At the DFT-r2SCAN level, ScHfRe3Al(0001) surface (R3m) shows a surface energy of 2.20 J/m2.
At the DFT-r2SCAN level, Hf4Ge3(411) surface (I-43d) shows a surface energy of 1.89 J/m2.
At the r2SCAN+rVV10 level, the (111) surface of Nb3W2Si3C (P4/mmm) shows a surface energy of 1.86 J/m2.
At the DFT-r2SCAN level, NbWO4(100) surface (Pbcn) shows a surface energy of 1.59 J/m2.
At the DFT-r2SCAN level, Na2GeO3(110) surface (Cc) (remark: perhaps lowered by a distortion) shows a surface energy of 0.79 J/m2.
According to DFT-r2SCAN, LiCaB9(20-1) surface (C2/m) has a surface energy of 2.27 J/m2.
According to DFT-r2SCAN, the (101) surface of YMoN2 (Pnma) has a surface energy of 2.02 J/m2.
At the DFT-r2SCAN level, the (01-12) surface of MgWN2 (R3m) (remark: may be polar) shows a surface energy of 3.00 J/m2.
At the DFT-r2SCAN level, Zr2W3Re(010) surface (Pmma) shows a surface energy of 3.18 J/m2.
According to DFT-r2SCAN, the (100) surface of Ni3V2O8 (P4332) has a surface energy of 1.03 J/m2.
At the DFT-r2SCAN level, C15b NdMgNi4(110) surface shows a surface energy of 1.68 J/m2.
According to DFT-r2SCAN, MgZr2N3(01-12) surface (P-3m1) has a surface energy of 1.38 J/m2.
At the r2SCAN+rVV10 level, the (103) surface of CuAlSi2N4 (I-4) (remark: may be polar) shows a surface energy of 3.00 J/m2.
At the DFT-r2SCAN level, CaAlBO4(010) surface (Pnma) shows a surface energy of 1.29 J/m2.
At the DFT-r2SCAN level, IrPd2Sb3(001) surface (Pnma) shows a surface energy of 0.80 J/m2.
According to r2SCAN+rVV10, the (100) surface of Ge(SeO3)(TeO3) (P2_13) has a surface energy of 0.84 J/m2.